{"formula": "TiC", "sg": "P-6m2", "case": "cell parameters taken from TiN", "xc": "HISS", "minimum optical phonon frequency ω_min at the Γ point (imaginary modes negative) [cm^-1]": 138.9}
{"formula": "YGaCO", "sg": "R-3m", "xc": "r²SCAN", "formation energy [eV/atom]": -1.58}